{"compound": "Ba₂Pr₂Co₄O₁₁", "space_group": "#139", "method": "PBE+U", "V/N [Å³/atom]": 12.8}
{"compound": "SnReSe₄", "space_group": "#187", "system": "+1.2% shear strain between [11-20] and [1-100]", "method": "rev-vdW-DF2", "average distance from each atom to its closest neighbor [Å]": 2.646, "min. Re–1NN distance [Å]": 2.563, "distance from Re to its farthest first-shell neighbor [Å]": 2.570}
{"compound": "Ta₂CS", "space_group": "#166", "system": "-2.4% biaxial strain in the (10-10) plane", "method": "PET-OMAD-S (machine-learned potential)", "softest optical mode frequency at q = 0 (negative if unstable) [1/cm]": 145.0}
{"compound": "Sr₃PdMnO₆", "space_group": "#167", "method": "PBE+U", "formation energy from the elements [eV per atom]": -2.43}